Calculated properties

Ga4MgSr, (10-10)-oriented film, about 12 Å thick (on the ordered crystal's own axes), with Pb for the outermost Ga / DFT (r2SCAN) / theoretical energy band gap: 0.00 eV
NbSe6Zr2 in C2/m, monoclinic, two-dimensional (2D) nanosheet, 2 layers / HSE03 / theoretical energy band gap: 0.00 eV